Computed values

| Formula | Symmetry | System | Functional | WF [eV] |
|---|---|---|---|---|
| PtAgBi2 | P-3m1, #164 | (10-10) face, 11.5 Å film | HSE06 | 4.13 |
| HfZrVS6 | R3 | sheet, 1 layer | LDA | 6.11 |
| Rh2Pt5 | C2/m | (001) surface, 12.2 Å film | r²SCAN | 5.31 |
| Sc2GaSn3 | I41/amd | (101) surface, 8.2 Å film | PBEsol | 3.72 |
| Nb2Te | P4/nmm, #129 | sheet, 1 layer | rev-vdW-DF2 | 4.02 |
| NbTi2C3 | P-3m1 | (10-10) surface, 5.3 Å film | r²SCAN+SOC | 3.92 |
| Ca2Fe2Ge2N | C2/m | (010) surface, 5.9 Å film | HSE06 | 3.87 |
| LaZrAs | P4/nmm, #129 | (001) face, 8.2 Å film | mBEEF | 2.39 |
| CaRu2Ga3 | Cmcm | (110) surface, 18.1 Å film | r²SCAN | 3.84 |
| ScPt | - | (110) film, about 14 Å thick, with Ni for the outermost Pt | GAM | 3.28 |
| MgLa2Co2 | Immm, #71 | (010) face, 5.7 Å film | r²SCAN+rVV10 | 3.54 |
| Au3Cu | - | (0001) film, about 12 Å thick ({0001} on the underlying hexagonal axes), with Zn for the outermost Au | HSE06 | 4.52 |
| MgZrNi2 | - | (010) film, about 10 Å thick (on the ordered crystal's own axes), with Cd for the outermost Mg | r²SCAN | 3.94 |
| Sc6Rh5Ge | Immm, #71 | (001) face, 13.7 Å film | HSE06 | 3.79 |
| HfCuSi2 | - | (100) film, about 7 Å thick | PBEsol | 4.45 |
| V2CS2 | P-3m1 | sheet, 1 layer | r²SCAN | 5.60 |
| SrAg5In | - | (100) film, about 7 Å thick, with Hg for the outermost Ag | LDA | 4.29 |
| Mg4AgGa5 | P4/mmm, #123 | (110) face, 4.2 Å film | r²SCAN+SOC | 3.70 |
| Ti2TaIr | - | (110) film, about 9 Å thick, with Rh for the outermost Ir | LDA | 4.47 |
| Sc3Pd2 | P4/mmm | (101) surface, 12.8 Å film | r²SCAN | 3.77 |
| WMo | P4/nmm | (100) surface, 8.9 Å film | LDA | 5.20 |
| half-Heusler HfPtPb | F-43m, #216 | (110) face, 6.8 Å film | r²SCAN+SOC | 4.43 |
| TaNb3C2 | Pmn2_1, #31 | (100) face, 6.1 Å film | HSE06 | 3.34 |
| LaRh2Si2N | I4/mmm, #139 | (100) face, 4.0 Å film | SOGGA | 4.15 |